Calculated properties

When CaAl$_2$O$_4$ (space group Fd-3m) is calculated with DFT (r2SCAN), the G is 51 GPa and the Young's modulus E is 139 GPa. When K3ScTe3 (space group C2/m) is calculated with r2SCAN+rVV10, the bulk modulus B$_0$ is 16 GPa. We ran DFT (r2SCAN) on CaNi$_5$In (space group R-3m) (remark: the magnetic order is undecided) and found that its maximum local magnetic moment is 0.52 μB, its magnetization is 0.00 T, its absolute DOS spin polarization at E$_F$ is 0.00 % and its ferromagnetic stabilization energy relative to the lowest competing magnetic order is -1 meV per magnetic atom. When U$_3$As$_5$S (space group Pmmn) is calculated with DFT (r2SCAN), the cell volume per atom is 21.7 Å3/atom. We ran r2SCAN+rVV10 on Cs$_2$Pd$_4$Al$_3$Ge$_2$ (space group P-3m1) and found that its magnetization M is 0.00 Bohr magnetons per atom. We ran r2SCAN+rVV10 on KGaTi$_2$O$_6$ (space group Cmcm) and found that its G is 32 GPa and its Young's modulus E is 86 GPa. When the Cr3Si-type Mo$_3$Al (2 1 0) surface is calculated with DFT (PBEsol), the workfunction is 4.45 eV. We ran r2SCAN+U+rVV10 on Fe$_2$Cr$_2$O$_9$ (space group C2/c) and found that its bulk modulus B$_0$ is 10 GPa. When VRe$_2$N$_2$ (space group P6$_3$/mmc) is calculated with DFT (r2SCAN), the magnetization M is 0.00 Bohr magnetons per atom. We ran r2SCAN+rVV10 on CsCu$_3$S$_2$ (space group P-3m1) and found that its cell volume per atom is 26.2 Å3/atom. When LuScPd (space group I41/amd) is calculated with BEEF-vdW, the magnetization M is 0.00 Bohr magnetons per atom. We ran DFT (r2SCAN) on TiNi5Te2 (space group I4/mmm) and found that its cell volume per atom is 16.6 Å3/atom. We ran DFT (r2SCAN) on the (0 0 1) surface of NbO(PO$_4$) (space group P4/nmm) and found that its VBM depth below vacuum is 9.14 eV. When Cs$_3$GeO$_2$F$_3$ (space group I4cm) is calculated with hybrid DFT (HSE06), the cell volume per atom is 23.4 Å3/atom. When Sr$_{16}$AuHf$_{15}$O$_{48}$ (space group P-1) is calculated with DFT (r2SCAN), the bulk modulus B$_0$ is 165 GPa. We ran r2SCAN+rVV10 on CsCr$_6$Ge$_5$Te$_{18}$ (space group P-3m1) and found that its G is 8 GPa and its Young's modulus E is 21 GPa.